DFT results

1. Zn<sub>2</sub>IrSb in #12: r²SCAN+rVV10 E<sub>f</sub> -0.26 eV/atom
2. BaSb<sub>2</sub>Te<sub>4</sub>(101) surface in #62: DFT-r2SCAN E<sub>vac</sub> − E<sub>VBM</sub> 5.04 eV
3. ScPtO<sub>4</sub> in #109: DFT-r2SCAN largest local moment 0.30 μB, saturation magnetization 0.17 T, modulus of the electron spin polarization P(E<sub>F</sub>) 97 %, energy by which FM order is favored over the best competing order 18.1 meV per magnetic atom
4. FeCN3H6S2 in C2/c, transition: Néel: HSE06 fit to orders mean-field Néel temperature T_N from HSE06 energy mapping 2029 K, Curie-Weiss temperature from HSE06 energy mapping -2037 K, width of the magnon spectrum from mapping HSE06 energies of magnetic orders onto a spin model 209 meV, magnon velocity from HSE06 energy mapping 87.1 km/s